DFT results

Formula, Space group, System, Theory, Remark, Result
Au2BaGeTe4, "I222, no. 23", -, PET-MAD-S 1.6 (machine-learned potential), doubtful: it relaxed to a cell whose proportions differ from the given one's by over 8%, formation energy from the elements -0.63 eV atom⁻¹
high-temperature hexagonal barium aluminate, -, +5.4% shear strain between [1-100] and [0001], PET-OMAD-S (machine-learned potential), -, elastic strain energy 3.005 meV/atom; tangential stress 1.406 GPa
RuCo2Ga, Fm-3m, -, r²SCAN, -, V/N 12.4 Å³/atom
SnMn2ZnO6, "R3, no. 146", -, B1WC, -, V/N 10.6 Å³/atom